Simulation summary

Crystal	Space group	Case	Functional	Result
Lu₃TaO₇	C222₁	-	r²SCAN	volume 12.8 Å³/atom
Li₃Ca₂SbO₆	Fddd	-	a fit to the RPA's screening (on r²SCAN's bands)	inverse range of the screening 1.38 Å⁻¹
Si₃As₄	P4̄3m	temperature: 600, carriers: holes, doping: 19	r²SCAN	mobility of holes at 600 K by AMSET along the second-best axis 117 cm²/(V s); share of polar phonons in the pure crystal's scattering of holes at 600 K 45 %; rate at which polar phonons scatter holes in the pure crystal at 600 K 13.8 per ps; mobility with 10¹⁹ holes per cm³ at 600 K by AMSET 74 cm²/(V s); conductivity with 10¹⁹ holes per cm³ at 600 K by AMSET 119 S/cm; peak power factor with holes at 600 K by AMSET along the best axis 125.6 μW/(cm K²)
Hf₃ZrN(201̄) surface	Cm	-	r²SCAN	surface energy 2.19 J/m2